compound, case, method, "mean lateral stress (at the highest normal stress, tension positive) [GPa]", shear stress on the boundary plane (at the highest normal stress) [GPa]
substitutional F at the Σ5(310)[001] symmetric tilt grain boundary in fcc Cu, "uniaxial tensile strain along the GB normal at 0 K with fixed transverse dimensions, one fluorine atom per 0.20 nm² of GB, bicrystal of 40 sites, 3.6 Å wide at its narrowest, 12 Å between GBs", r²SCAN, 8.2, 0.8